crystal	space group	method	result
elpasolite YNaCs2F6	-	r²SCAN+rVV10	G 23 GPa; modulus of elasticity 59 GPa
Al2CoMn (1 1 0)	P4/mmm, no. 123	r²SCAN	workfunction 4.72 eV
Ir3Fe5 (1 1 0)	Cmmm, no. 65	r²SCAN	surface energy per unit area 2.66 J m⁻²
Pt4Ca3Ge4	Immm, no. 71	r²SCAN	formation enthalpy -0.90 eV per atom